Computed values

Compound & Space group & System & Method & Remark & m$_{h}$* (harmonic average over directions) [m0] \\
\hline
Hf$_{2}$GeSiO$_{8}$ & #82 & - & r²SCAN & doubtful & 1.504 \\
Cd4GeSiO8 & P2/m & +1.6% biaxial strain in the (010) plane & HSE06 & doubtful: two programs disagree under PBEsol & 1.677 \\